Relaxed structures from a DFT study of interstitial O near the interface of Al2O3 on Al0.25Ga0.75N(0001)

They can include metastable forms and reference structures, such as a clean host or a free molecule. Learned potentials proposed many of the starting structures, and made any amorphous part.

A periodic cell (Al71Ga56H4N75O80, charge +1, net moment 1 μB), relaxed in r2SCAN:
286
Lattice="11.4785 0 0 -0.4415 11.47 0 -0.3357 -0.4538 23.5157" pbc="T T T"
N 3.486 0.869 0.02
N 5.578 3.171 0.029
N 0.772 10.066 0.022
N 8.718 2.388 0.146
N 2.526 3.995 0.106
N 10.941 4.784 0.104
N 7.838 5.484 0.061
N 0.343 1.671 0.178
N 4.713 6.271 0.191
N 6.918 8.581 0.177
N 3.957 9.298 0.216
N 6.539 0.148 0.297
N 1.729 7.066 0.26
N 10.027 7.83 0.315
N 9.108 10.91 0.322
Al 5.192 1.451 0.677
Ga 2.162 2.182 0.67
Ga 10.466 2.999 0.739
Ga 7.348 3.712 0.674
Ga 2.546 10.557 0.66
Ga 4.32 4.45 0.752
Ga 1.211 5.243 0.788
Ga 9.563 5.988 0.795
Ga 6.536 6.752 0.768
Al 3.484 7.549 0.818
Ga 0.341 8.329 0.824
Al 5.661 9.822 0.838
Ga 10.949 11.326 0.784
Al 8.281 0.709 0.871
Ga 8.66 9.081 0.888
N 5.171 1.381 2.642
N 2.518 10.565 2.606
N 2.149 2.154 2.675
N 10.515 2.956 2.702
N 7.393 3.717 2.68
N 4.309 4.471 2.723
N 1.232 5.284 2.747
N 6.516 6.791 2.729
N 3.39 7.525 2.711
N 5.647 9.886 2.736
N 10.945 11.365 2.739
N 8.229 0.674 2.756
N 9.604 5.998 2.753
N 0.374 8.277 2.77
N 8.715 9.084 2.809
Al 3.426 0.84 3.01
Al 6.492 0.175 3.329
Ga 0.367 1.687 3.343
Ga 8.729 2.469 3.343
Ga 5.637 3.189 3.307
Ga 2.544 3.966 3.331
Ga 7.826 5.497 3.345
Ga 4.75 6.266 3.338
Ga 3.863 9.322 3.305
Ga 10.942 4.737 3.371
Al 1.671 7.028 3.353
Ga 10.053 7.79 3.365
Ga 6.943 8.573 3.394
Ga 0.782 10.079 3.354
Ga 9.157 10.884 3.378
O 3.27 0.37 4.797
N 6.514 0.188 5.242
N 0.315 1.73 5.317
N 8.779 2.478 5.31
N 5.7 3.283 5.273
N 2.53 4.054 5.295
N 10.921 4.708 5.341
N 7.821 5.572 5.302
N 4.806 6.305 5.301
N 1.653 7.053 5.259
N 10.012 7.833 5.321
N 3.85 9.316 5.271
N 0.771 10.076 5.316
N 9.178 10.842 5.338
N 6.981 8.576 5.35
N 3.528 1.415 5.647
Ga 8.309 0.677 5.928
Ga 7.458 3.784 5.923
Ga 4.328 4.521 5.902
Ga 9.602 6.033 5.922
Al 6.533 6.818 5.906
Ga 3.435 7.53 5.912
Ga 0.303 8.297 5.935
Al 8.728 9.09 5.926
Ga 5.623 9.867 5.916
Al 2.485 10.382 5.92
Ga -0.087 -0.083 5.965
Ga 5.421 1.551 6.022
Al 10.482 2.967 5.952
Ga 1.196 5.308 5.956
Ga 1.931 2.412 6.087
N 4.271 4.508 7.843
N 6.536 6.82 7.795
N 8.756 9.109 7.822
N 2.573 10.63 7.777
N -0.052 -0.032 7.921
N 8.293 0.716 7.887
N 5.209 1.478 7.929
N 10.496 2.917 7.863
N 7.45 3.721 7.876
N 1.251 5.25 7.932
N 9.624 6.026 7.865
N 3.432 7.636 7.864
N 0.347 8.331 7.883
N 5.587 9.893 7.861
N 2.026 2.283 8.012
Ga 4.764 6.318 8.427
Ga 6.967 8.629 8.445
Ga 6.529 0.19 8.546
Ga 3.402 0.953 8.501
Al 8.75 2.463 8.478
Ga 5.647 3.285 8.489
Al 2.577 4.019 8.533
Ga 10.907 4.734 8.52
Ga 7.848 5.545 8.481
Ga 1.678 7.074 8.521
Ga 10.057 7.806 8.518
Al 3.866 9.39 8.473
Ga 0.8 10.11 8.543
Ga 9.199 10.89 8.509
Al 0.306 1.702 8.591
N 4.77 6.297 10.341
N 8.779 2.479 10.359
N 5.612 3.297 10.408
N 2.662 4.009 10.425
N 7.817 5.553 10.425
N 6.94 8.712 10.377
N 3.856 9.433 10.363
N 6.472 0.215 10.493
N 3.371 0.906 10.469
N 0.297 1.692 10.521
N 10.879 4.709 10.488
N 1.695 7.049 10.488
N 10.065 7.774 10.459
N 0.855 10.063 10.498
N 9.219 10.893 10.451
Ga 7.417 3.734 10.943
Ga 1.234 5.223 10.913
Ga 5.128 1.53 11.041
Al 4.39 4.587 11.018
Ga 6.507 6.88 10.97
Ga 3.496 7.616 10.985
Ga 8.748 9.118 11.013
Al 5.598 9.917 11.007
Ga 8.292 0.696 11.088
Ga 2.087 2.246 11.079
Al 10.457 2.946 11.07
Al 2.556 10.617 11.114
Ga -0.061 -0.174 11.203
Ga 9.545 6.025 11.188
Ga 0.341 8.274 11.158
H 8.344 0.695 12.619
O 1.168 5.004 12.735
O 6.601 7.355 12.732
O 5.332 9.912 12.739
O 7.344 3.371 12.766
O 4.755 4.783 12.768
O 3.872 7.489 12.784
O 9.069 8.964 12.83
O 4.733 2.035 12.852
O 10.408 2.988 12.887
O 2.59 10.794 12.903
O 1.872 2.434 12.995
O 9.004 6.111 13.012
O -0.242 10.725 12.993
O 0.235 7.881 13.051
Al 5.694 3.396 13.641
Al 8.159 7.651 13.569
Al 0.515 3.578 13.684
Al 5.324 8.301 13.709
Al 8.764 2.853 13.767
Al 3.989 6.046 13.816
Al 0.838 6.385 13.8
Al 4.161 10.745 13.843
Al 3.318 2.173 13.995
Al 10.575 9.192 13.962
Al 1.142 11.159 14.193
O 8.693 1.282 14.635
O -0.361 5.35 14.603
O 2.407 6.18 14.666
O 5.551 0.407 14.821
O 4.145 3.546 14.845
Al 9.336 5.704 14.802
O 6.968 8.568 14.763
O 5.105 6.785 14.925
O 4.237 9.311 14.871
O 3.104 0.685 14.992
O 9.607 7.601 14.989
O 0.442 0.805 15.064
O 6.691 2.915 15.094
O 9.034 3.954 15.069
O 0.751 9.65 15.123
O 9.477 10.194 15.127
Al 10.17 0.446 15.27
Al 7.048 1.09 15.448
O 0.869 3.358 15.413
O 7.526 5.854 15.523
Al 8.003 9.551 15.857
Al 6.514 7.237 16.018
Al 7.5 4.142 16.189
Al -0.116 4.743 16.34
Al 4.516 0.756 16.359
Al 2.352 6.355 16.435
O 7.268 11.018 16.423
Al 0.555 1.931 16.56
Al 4.348 3.868 16.587
Al 4.03 9.031 16.56
O 2.515 8.103 16.747
O 10.314 1.278 16.794
O 9.746 5.694 16.825
Al 0.99 9.118 16.777
O 0.733 6.151 16.883
Al 9.651 7.476 16.91
O 6.147 1.347 17.047
O 7.99 8.17 16.986
O 3.808 2.27 17.123
O 5.928 4.428 17.227
O 5.311 7.95 17.226
O 3.262 5.114 17.297
O 10.807 8.782 17.302
O 3.95 10.663 17.301
O -0.208 3.412 17.557
O 8.486 3.703 17.672
Al 7.157 0.298 17.945
O 1.515 1.326 17.999
Al 9.607 2.385 17.959
O 1.572 9.81 18.364
Al 9.074 5.248 18.559
O 8.48 1.116 18.664
Al 3.253 2.227 18.799
O 9.724 7.121 18.871
Al 5.068 7.575 18.944
Al 5.886 4.54 19.047
Al 10.263 9.201 18.977
Al 1.513 -0.087 19.102
O 5.895 10.707 19.092
O 2.101 3.587 19.22
Al 2.921 5.218 19.24
O 8.671 10.024 19.201
Al 4.082 10.57 19.211
O -0.637 10.915 19.186
Al 0.273 3.358 19.338
O 4.646 5.912 19.307
O 3.746 8.727 19.274
O 1.683 6.559 19.355
O 3.396 0.525 19.476
O 10.557 2.056 19.486
O 4.783 3.181 19.52
O 10.635 4.838 19.506
Al 1.946 8.362 19.514
Al 9.842 0.386 19.562
O 7.522 5.121 19.571
Al -0.181 6.571 19.691
Al 7.1 9.6 19.715
O 6.502 8.001 19.796
O 0.119 8.429 19.948
O 1.576 -0.35 21.018
O 6.701 1.967 21.217
O 0.537 3.514 21.22
O 3.034 5.036 21.169
O 3.984 10.526 21.189
O 9.288 0.517 21.291
O 2.044 8.581 21.335
O 3.4 2.195 21.433
Al 5.218 2.838 21.392
O 5.788 4.656 21.411
Al 3.179 0.368 21.526
O 8.92 3.753 21.466
Al 7.581 5.033 21.5
O 10.819 6.284 21.459
O 7.216 9.669 21.49
O 8.009 6.825 21.599
O 4.828 7.536 21.58
O 9.995 9.181 21.596
Al 0.455 9.501 21.592
Al 2.232 3.55 21.733
Al 10.58 4.457 21.694
Al 6.622 7.978 21.74
Al 8.323 2.023 21.758
Al 4.468 5.795 21.835
Al 3.677 8.9 21.863
Al 9.616 7.447 22
Al 8.731 10.382 22.015
H -0.013 1.196 22.672
H 6.245 -0.333 22.787
H 1.355 6.63 22.754

A periodic cell (Al71Ga56H4N75O80, charge +1, net moment 1 μB), relaxed in r2SCAN:
286
Lattice="11.4785 0 0 -0.4415 11.47 0 -0.3357 -0.4538 23.5157" pbc="T T T"
N 3.478 0.903 0.015
N 5.57 3.194 0.022
N 0.79 10.101 0.049
N 0.312 1.693 0.135
N 8.702 2.409 0.139
N 2.52 4.043 0.072
N 10.933 4.811 0.096
N 7.833 5.506 0.064
N 4.705 6.3 0.197
N 6.915 8.601 0.184
N 3.945 9.335 0.243
N 6.534 0.166 0.298
N 1.726 7.104 0.268
N 10.033 7.856 0.324
N 9.108 10.93 0.325
Ga 2.126 2.228 0.599
Al 5.188 1.472 0.673
Ga 10.45 3.026 0.722
Ga 7.337 3.733 0.673
Ga 4.309 4.473 0.742
Ga 2.554 10.612 0.713
Ga 1.203 5.278 0.771
Ga 9.559 6.013 0.796
Ga 6.531 6.772 0.772
Al 3.48 7.581 0.833
Ga 0.343 8.367 0.843
Ga 10.948 11.352 0.785
Al 8.278 0.729 0.867
Ga 8.659 9.102 0.892
Al 5.66 9.842 0.851
N 5.169 1.399 2.638
N 2.071 2.243 2.561
N 8.234 0.689 2.749
N 10.483 2.99 2.683
N 7.375 3.733 2.682
N 4.298 4.49 2.715
N 1.215 5.334 2.734
N 6.511 6.805 2.733
N 3.39 7.567 2.726
N 5.652 9.898 2.745
N 2.549 10.678 2.7
N 10.948 11.386 2.739
N 9.596 6.028 2.756
N 0.386 8.331 2.79
N 8.716 9.101 2.813
Al 3.381 1.002 3
Al 6.502 0.182 3.33
Ga 0.332 1.724 3.306
Ga 8.712 2.484 3.338
Ga 5.62 3.195 3.305
Ga 2.518 4.007 3.292
Ga 7.82 5.508 3.345
Ga 4.744 6.283 3.338
Ga 3.868 9.367 3.339
Ga 10.932 4.762 3.36
Al 1.671 7.065 3.359
Ga 10.061 7.817 3.369
Ga 6.948 8.581 3.4
Ga 0.809 10.135 3.389
Ga 9.162 10.898 3.379
O 3.006 1.318 4.773
N 6.605 0.136 5.238
N 0.237 1.744 5.286
N 8.754 2.476 5.305
N 5.638 3.191 5.277
N 2.512 4.051 5.267
N 10.914 4.713 5.331
N 7.809 5.542 5.304
N 4.807 6.274 5.302
N 1.661 7.061 5.265
N 10.034 7.836 5.326
N 3.877 9.303 5.301
N 0.847 10.13 5.347
N 9.212 10.826 5.338
N 7.002 8.546 5.355
N 3.772 0.552 5.605
Ga 8.349 0.661 5.93
Al 10.445 2.981 5.943
Ga 7.414 3.749 5.918
Ga 4.313 4.483 5.892
Ga 1.188 5.313 5.948
Ga 9.596 6.031 5.918
Al 6.534 6.795 5.909
Ga 3.448 7.511 5.92
Ga 0.327 8.323 5.939
Al 8.743 9.08 5.93
Ga 5.659 9.839 5.928
Ga -0.069 -0.08 5.967
Ga 5.435 1.438 6.015
Ga 1.863 2.421 5.983
Al 2.55 10.373 6.051
N 4.279 4.476 7.832
N 6.541 6.796 7.798
N 8.765 9.091 7.827
N -0.038 -0.059 7.923
N 8.308 0.695 7.89
N 5.218 1.439 7.924
N 2.069 2.219 7.894
N 10.505 2.899 7.854
N 7.448 3.694 7.872
N 1.257 5.219 7.922
N 9.623 6.006 7.861
N 3.444 7.6 7.874
N 0.352 8.305 7.888
N 5.597 9.864 7.876
N 2.572 10.543 7.904
Ga 4.772 6.282 8.427
Ga 3.42 0.897 8.501
Al 8.757 2.441 8.476
Ga 5.648 3.246 8.479
Al 2.586 3.974 8.494
Ga 10.91 4.716 8.515
Ga 7.85 5.518 8.479
Ga 1.686 7.046 8.522
Ga 10.062 7.782 8.517
Ga 6.979 8.602 8.453
Al 3.889 9.337 8.522
Ga 9.211 10.871 8.513
Ga 6.545 0.161 8.554
Al 0.327 1.677 8.559
Ga 0.796 10.072 8.583
N 4.778 6.267 10.342
N 8.789 2.458 10.355
N 5.617 3.268 10.4
N 2.662 3.97 10.393
N 7.823 5.528 10.424
N 6.953 8.685 10.384
N 3.877 9.396 10.401
N 6.482 0.19 10.501
N 3.377 0.883 10.47
N 0.315 1.676 10.495
N 10.886 4.689 10.482
N 1.703 7.022 10.489
N 10.073 7.75 10.46
N 0.856 10.034 10.529
N 9.229 10.873 10.454
Ga 7.422 3.71 10.937
Ga 1.243 5.193 10.902
Ga 5.135 1.506 11.044
Al 4.393 4.556 11.006
Ga 6.514 6.852 10.976
Ga 3.505 7.581 10.999
Ga 8.761 9.097 11.015
Al 5.617 9.89 11.023
Ga 8.304 0.677 11.091
Ga 2.096 2.22 11.08
Al 10.469 2.925 11.058
Al 2.566 10.59 11.124
Ga -0.053 -0.191 11.209
Ga 9.55 6.003 11.188
Ga 0.347 8.244 11.168
H 8.364 0.68 12.621
O 1.183 4.99 12.727
O 6.607 7.334 12.737
O 7.349 3.352 12.762
O 4.758 4.763 12.757
O 3.882 7.465 12.795
O 9.078 8.953 12.833
O 5.355 9.896 12.755
O 4.735 2.025 12.853
O 10.418 2.972 12.878
O 2.604 10.787 12.914
O 1.875 2.422 12.991
O 9.013 6.1 13.012
O -0.24 10.727 13.004
O 0.245 7.869 13.058
Al 5.699 3.384 13.635
Al 8.166 7.639 13.571
Al 0.519 3.57 13.682
Al 5.33 8.28 13.717
Al 8.774 2.843 13.762
Al 4 6.018 13.822
Al 0.849 6.37 13.797
Al 4.178 10.728 13.845
Al 3.32 2.17 13.997
Al 10.581 9.185 13.969
Al 1.148 11.159 14.2
O 8.695 1.276 14.635
O -0.354 5.334 14.593
O 2.415 6.166 14.665
O 5.55 0.403 14.822
O 4.145 3.551 14.841
Al 9.345 5.695 14.803
O 6.973 8.556 14.764
O 5.112 6.765 14.934
O 4.245 9.298 14.876
O 3.099 0.693 15.004
O 9.619 7.595 14.988
O 0.444 0.802 15.072
O 6.69 2.912 15.093
O 9.038 3.945 15.064
O 0.757 9.647 15.124
O 9.478 10.189 15.13
Al 10.172 0.442 15.274
Al 7.049 1.087 15.447
O 0.879 3.353 15.411
O 7.536 5.851 15.519
Al 8.002 9.547 15.857
Al 6.521 7.23 16.024
Al 7.503 4.14 16.184
Al -0.106 4.744 16.336
Al 4.514 0.761 16.36
Al 2.359 6.36 16.431
O 7.266 11.014 16.423
Al 0.559 1.933 16.561
Al 4.35 3.873 16.585
Al 4.037 9.035 16.567
O 2.522 8.107 16.748
O 10.316 1.285 16.793
O 9.754 5.692 16.819
Al 0.997 9.118 16.778
O 0.736 6.16 16.867
Al 9.661 7.475 16.907
O 6.148 1.348 17.045
O 7.997 8.165 16.985
O 3.813 2.277 17.126
O 5.93 4.437 17.221
O 5.321 7.957 17.228
O 3.262 5.117 17.298
O 10.813 8.786 17.3
O 3.953 10.669 17.303
O -0.203 3.418 17.555
O 8.486 3.71 17.672
Al 7.157 0.3 17.944
O 1.519 1.339 18.005
Al 9.606 2.392 17.956
O 1.573 9.818 18.364
Al 9.075 5.256 18.556
O 8.481 1.12 18.659
Al 3.254 2.24 18.802
O 9.728 7.126 18.863
Al 5.072 7.591 18.946
Al 5.887 4.558 19.041
Al 10.271 9.214 18.971
Al 1.516 -0.077 19.102
O 5.897 10.714 19.096
O 2.102 3.601 19.231
Al 2.925 5.235 19.234
O 8.677 10.029 19.207
Al 4.084 10.579 19.215
O -0.635 10.929 19.179
Al 0.271 3.368 19.337
O 4.649 5.93 19.299
O 1.68 6.573 19.348
O 3.745 8.739 19.272
O 3.4 0.536 19.477
O 10.553 2.067 19.484
O 4.781 3.203 19.518
O 10.633 4.849 19.506
Al 1.945 8.374 19.52
Al 9.842 0.397 19.561
O 7.521 5.139 19.568
Al -0.183 6.585 19.691
Al 7.104 9.61 19.721
O 6.5 8.014 19.807
O 0.117 8.442 19.953
O 1.577 -0.336 21.017
O 6.692 1.984 21.208
O 0.528 3.53 21.214
O 3.037 5.068 21.157
O 3.983 10.541 21.195
O 9.284 0.533 21.289
O 2.043 8.594 21.344
O 3.395 2.215 21.424
Al 5.214 2.861 21.39
O 5.784 4.683 21.415
Al 3.18 0.387 21.524
O 8.913 3.77 21.462
Al 7.578 5.055 21.499
O 10.816 6.301 21.457
O 7.222 9.684 21.496
O 8.013 6.847 21.606
O 4.822 7.565 21.595
O 10.01 9.204 21.616
Al 0.462 9.522 21.609
Al 2.23 3.581 21.703
Al 10.573 4.475 21.686
Al 6.621 7.997 21.749
Al 8.313 2.04 21.751
Al 4.464 5.822 21.841
Al 3.669 8.926 21.887
Al 9.622 7.467 22.009
Al 8.736 10.4 22.019
H -0.083 1.201 22.631
H 6.24 -0.322 22.788
H 1.357 6.68 22.762

A periodic cell (Al71Ga56H4N75O80, charge +1, net moment 1 μB), relaxed in r2SCAN:
286
Lattice="11.4785 0 0 -0.4415 11.47 0 -0.3357 -0.4538 23.5157" pbc="T T T"
N 3.496 0.882 0.009
N 5.58 3.171 0.035
N 8.723 2.394 0.144
N 2.534 3.984 0.115
N 10.948 4.787 0.1
N 7.84 5.487 0.059
N 0.805 10.078 0.068
N 0.357 1.674 0.199
N 4.717 6.281 0.196
N 6.926 8.586 0.179
N 3.958 9.318 0.242
N 6.541 0.158 0.308
N 1.751 7.056 0.25
N 10.03 7.831 0.309
N 9.118 10.918 0.33
Al 5.182 1.455 0.713
Ga 2.184 2.169 0.715
Ga 10.471 3.003 0.736
Ga 7.347 3.713 0.674
Ga 2.588 10.615 0.718
Ga 4.325 4.456 0.755
Ga 1.221 5.231 0.784
Ga 9.566 5.985 0.789
Ga 6.541 6.756 0.77
Al 3.496 7.563 0.831
Ga 0.354 8.305 0.781
Al 5.675 9.831 0.846
Ga 10.953 11.336 0.791
Al 8.284 0.719 0.872
Ga 8.667 9.086 0.887
N 5.175 1.388 2.659
N 2.148 2.151 2.7
N 10.511 2.961 2.696
N 7.394 3.721 2.68
N 4.313 4.482 2.72
N 1.24 5.276 2.741
N 9.603 6 2.748
N 6.523 6.796 2.73
N 3.401 7.553 2.723
N 0.388 8.236 2.735
N 5.674 9.889 2.735
N 2.576 10.656 2.702
N 8.245 0.682 2.756
N 8.731 9.089 2.81
N 10.964 11.349 2.772
Ga 0.827 10.038 3.172
Al 6.503 0.182 3.327
Al 3.453 0.931 3.323
Ga 8.73 2.478 3.347
Ga 5.637 3.189 3.309
Ga 2.551 3.958 3.333
Ga 7.824 5.494 3.345
Ga 4.756 6.273 3.344
Al 1.698 7.003 3.346
Ga 3.899 9.347 3.346
Ga 0.361 1.703 3.355
Ga 10.946 4.743 3.362
Ga 10.055 7.787 3.352
Ga 6.957 8.573 3.398
Ga 9.156 10.888 3.381
N 1.127 9.715 5.14
N 6.508 0.185 5.231
N 3.435 0.902 5.235
N 1.696 6.973 5.25
N 0.267 1.837 5.316
N 8.771 2.494 5.316
N 5.643 3.221 5.271
N 2.548 3.952 5.29
N 10.916 4.756 5.328
N 7.798 5.546 5.303
N 4.799 6.309 5.303
N 10.012 7.834 5.312
N 3.935 9.372 5.297
N 9.12 10.857 5.344
N 7.018 8.556 5.352
O 0.792 10.89 5.76
Ga 8.218 0.716 5.932
Ga 5.182 1.449 5.899
Ga 2.098 2.174 5.949
Ga 7.397 3.747 5.921
Ga 4.318 4.506 5.887
Ga 9.569 6.028 5.921
Al 6.527 6.809 5.907
Ga 3.45 7.582 5.91
Ga 0.309 8.113 5.943
Al 8.736 9.092 5.944
Ga 5.686 9.863 5.923
Al 2.689 10.635 5.932
Al 10.466 3.05 5.956
Ga 1.233 5.209 5.951
Ga 11.067 0.226 6.111
N 5.154 1.455 7.85
N 4.264 4.5 7.828
N 6.53 6.816 7.795
N 8.751 9.116 7.836
N 2.588 10.6 7.825
N 8.27 0.724 7.891
N 2.047 2.227 7.926
N 10.484 2.935 7.866
N 7.432 3.713 7.873
N 1.247 5.234 7.924
N 9.61 6.034 7.862
N 3.434 7.628 7.861
N 0.343 8.331 7.856
N 5.595 9.883 7.87
N 11.353 0.005 7.999
Ga 5.622 3.244 8.447
Ga 4.757 6.301 8.417
Ga 6.487 0.203 8.517
Ga 3.393 0.928 8.519
Al 8.737 2.467 8.48
Al 2.571 3.974 8.484
Ga 10.899 4.747 8.521
Ga 7.832 5.535 8.479
Ga 1.688 7.062 8.51
Ga 10.046 7.811 8.522
Ga 6.959 8.619 8.456
Al 3.869 9.374 8.484
Ga 0.801 10.125 8.515
Al 0.32 1.739 8.594
Ga 9.141 10.892 8.566
N 4.764 6.286 10.334
N 8.772 2.476 10.361
N 5.6 3.279 10.38
N 2.65 3.989 10.391
N 7.81 5.548 10.423
N 6.935 8.703 10.385
N 3.854 9.419 10.374
N 6.451 0.214 10.473
N 3.361 0.899 10.484
N 0.299 1.706 10.522
N 10.871 4.713 10.485
N 1.688 7.044 10.475
N 10.059 7.775 10.459
N 0.84 10.062 10.481
N 9.191 10.895 10.493
Ga 7.4 3.728 10.93
Ga 1.234 5.212 10.896
Ga 5.117 1.524 11.041
Al 4.38 4.57 10.993
Ga 6.497 6.869 10.972
Ga 3.494 7.604 10.984
Ga 8.736 9.111 11.03
Al 5.591 9.914 11.003
Ga 8.258 0.704 11.096
Ga 2.086 2.243 11.087
Al 10.45 2.949 11.069
Al 2.547 10.606 11.111
Ga -0.066 -0.17 11.197
Ga 9.537 6.022 11.187
Ga 0.338 8.273 11.15
H 8.267 0.712 12.628
O 4.743 4.771 12.749
O 1.17 5.002 12.722
O 6.598 7.343 12.735
O 5.336 9.91 12.739
O 7.337 3.379 12.759
O 3.871 7.479 12.783
O 9.067 8.953 12.84
O 4.733 2.031 12.855
O 10.403 2.99 12.886
O 2.587 10.783 12.904
O 1.872 2.438 12.999
O 9.006 6.107 13.013
O 0.237 7.879 13.044
O -0.243 10.723 12.989
Al 5.692 3.395 13.634
Al 8.154 7.639 13.575
Al 0.512 3.582 13.683
Al 5.321 8.294 13.707
Al 8.756 2.854 13.764
Al 3.99 6.033 13.809
Al 0.842 6.382 13.79
Al 4.162 10.741 13.84
Al 3.318 2.175 13.998
Al 10.576 9.187 13.963
Al 1.143 11.155 14.189
O 8.696 1.28 14.631
O -0.354 5.345 14.598
O 2.408 6.173 14.662
O 5.553 0.402 14.821
O 4.149 3.552 14.843
Al 9.343 5.7 14.803
O 6.967 8.561 14.765
O 5.104 6.775 14.924
O 4.238 9.307 14.87
O 3.107 0.685 14.992
O 9.613 7.596 14.992
O 0.445 0.801 15.063
O 6.696 2.913 15.087
O 9.036 3.951 15.068
O 0.751 9.646 15.121
O 9.478 10.192 15.127
Al 10.172 0.445 15.268
Al 7.051 1.086 15.444
O 0.872 3.355 15.411
O 7.53 5.853 15.521
Al 8.004 9.547 15.856
Al 6.513 7.232 16.018
Al 7.504 4.14 16.187
Al -0.108 4.741 16.339
Al 4.52 0.756 16.358
Al 2.357 6.355 16.431
O 7.27 11.015 16.422
Al 0.559 1.929 16.558
Al 4.352 3.871 16.587
Al 4.033 9.032 16.56
O 2.519 8.103 16.742
O 10.317 1.279 16.791
O 9.752 5.691 16.823
Al 0.994 9.116 16.775
O 0.739 6.148 16.885
Al 9.654 7.473 16.912
O 6.152 1.348 17.045
O 7.993 8.168 16.988
O 3.814 2.271 17.123
O 5.932 4.43 17.226
O 5.313 7.948 17.226
O 3.269 5.118 17.298
O 10.812 8.78 17.301
O 3.956 10.663 17.302
O -0.204 3.411 17.557
O 8.489 3.702 17.673
Al 7.161 0.299 17.943
O 1.52 1.328 17.998
Al 9.611 2.385 17.957
O 1.574 9.809 18.365
Al 9.08 5.246 18.56
O 8.487 1.111 18.663
Al 3.261 2.231 18.801
O 9.729 7.117 18.87
Al 5.068 7.579 18.945
Al 5.889 4.543 19.047
Al 10.278 9.209 18.973
Al 1.522 -0.084 19.101
O 5.902 10.708 19.095
O 2.107 3.59 19.216
Al 2.924 5.22 19.243
O 8.684 10.02 19.215
Al 4.087 10.57 19.214
O -0.629 10.922 19.182
Al 0.281 3.357 19.337
O 4.649 5.916 19.313
O 3.746 8.729 19.274
O 1.688 6.562 19.36
O 3.399 0.526 19.475
O 10.56 2.059 19.487
O 4.788 3.185 19.52
O 10.641 4.837 19.51
Al 1.948 8.366 19.522
Al 9.849 0.389 19.564
O 7.525 5.123 19.571
Al -0.176 6.573 19.691
Al 7.107 9.602 19.72
O 6.498 8.008 19.804
O 0.121 8.432 19.954
O 1.581 -0.347 21.024
O 6.706 1.974 21.215
O 0.544 3.513 21.221
O 3.035 5.036 21.176
O 3.988 10.528 21.193
O 9.296 0.521 21.294
O 2.047 8.583 21.348
O 3.407 2.198 21.428
Al 5.222 2.841 21.399
O 5.789 4.662 21.416
Al 3.186 0.374 21.533
O 8.924 3.758 21.465
Al 7.583 5.036 21.499
O 10.823 6.288 21.459
O 7.231 9.67 21.496
O 8.012 6.831 21.597
O 4.824 7.547 21.595
O 10.019 9.192 21.625
Al 0.47 9.512 21.613
Al 2.237 3.546 21.743
Al 10.586 4.459 21.688
Al 6.623 7.984 21.744
Al 8.328 2.028 21.757
Al 4.468 5.801 21.839
Al 3.676 8.913 21.885
Al 9.619 7.451 21.993
Al 8.743 10.389 22.02
H 0.015 1.196 22.692
H 1.401 6.609 22.744
H 6.235 -0.311 22.797
